{"compound": "free pair of neutral vanadium and barium atoms", "system": "lowest-energy state found, with respect to the isolated atoms", "method": "scalar-relativistic CCSD(T)", "remark": "not checked against measurements", "pair potential V(r) at r = 1 Å [eV]": 169.9, "pair potential V(r) at r = 1.1 Å [eV]": 110.7, "pair potential V(r) at r = 1.2 Å [eV]": 74.06, "pair potential V(r) at r = 1.3 Å [eV]": 49.42, "pair potential V(r) at r = 1.8 Å [eV]": 6.159}
{"compound": "free pair of neutral iron and yttrium atoms", "system": "lowest-energy state found, with respect to the isolated atoms", "method": "scalar-relativistic MP2", "remark": "not checked against measurements", "pair potential V(r) at r = 1.1 Å [eV]": 55.21, "pair potential V(r) at r = 1.6 Å [eV]": 1.009}
{"compound": "free pair of neutral aluminum and rhenium atoms", "system": "lowest-energy state found, with respect to the isolated atoms", "method": "scalar-relativistic MP2", "remark": "not checked against measurements; lacks spin-orbit coupling, which matters here", "pair potential V(r) at r = 0.9 Å [eV]": 181.9, "pair potential V(r) at r = 1 Å [eV]": 115.3, "pair potential V(r) at r = 1.1 Å [eV]": 74.04, "pair potential V(r) at r = 1.2 Å [eV]": 48.22, "pair potential V(r) at r = 1.3 Å [eV]": 31.77, "pair potential V(r) at r = 1.4 Å [eV]": 20.76}
{"compound": "free pair of neutral argon and bismuth atoms", "system": "lowest-energy state found, with respect to the isolated atoms", "method": "scalar-relativistic LDA", "remark": "not checked against measurements; lacks spin-orbit coupling, which matters here", "pair potential V(r) at r = 2.8 Å [eV]": 0.415, "pair potential V(r) at r = 3 Å [eV]": 0.169, "pair potential V(r) at r = 3.25 Å [eV]": 0.026, "pair potential V(r) at r = 3.5 Å [eV]": -0.027, "pair potential V(r) at r = 3.75 Å [eV]": -0.042}